When triclinic VYSe4 (P-1, No. 2) (at 300 kelvin) is calculated with r2SCAN+rVV10, the phonon thermal conductivity is 1.6 W/(m K), the phonon thermal conductivity of the isotopically pure crystal is 1.6 W/(m K), the κ_L at 100 nm grain size is 1.1 W/(m K), the phononic thermal diffusivity is 1.1 mm²/s, the constant-volume volumetric heat capacity ρc_v is 1.40 MJ/(m³ K) and the heat-capacity-weighted relative anharmonic linewidth (% of phonon frequency) is 2.1.
We ran HSE06 hybrid DFT on orthorhombic Zn2AgF5 (Cmcm, No. 63) and found that its high-frequency dielectric constant is 2.42, its refractive index n is 1.56, its n_max − n_min is 0.009, its below-bandgap Fresnel reflectance is 0.047 and its α_e is 7.91 Å³ per formula unit.
We ran r2SCAN+rVV10 on trigonal BiSrKCl6 (P-31c, No. 163) and found that its average self-force constant of K is 31 N/m, its average self-force constant of Sr is 89 N/m, its average self-force constant of Bi is 145 N/m and its average self-force constant of Cl is 50 N/m.
We ran r2SCAN with spin–orbit coupling on free carriers (electrons) in monoclinic SnAgAsTe3 (P21/m, No. 11) (remark: The undoped crystal's own electrons and holes change the coefficient by 10 μV/K or more up to 10¹⁹ per cm³ at 600 K and up to 10²⁰ at 900 K, and the second set's often at heavier doping and lower temperature too. Those values hang on the gap, and on giving electrons and holes the same relaxation time. r2SCAN usually makes a gap too narrow. HSE06 gives these bands a gap of 0.54 eV) and found that its max. power factor/τ (T = 300 K) is 17 ×10¹⁰ W/(m K² s), its max. power factor/τ (T = 600 K) is 38 ×10¹⁰ W/(m K² s) and its max. power factor/τ (T = 900 K) is 61 ×10¹⁰ W/(m K² s).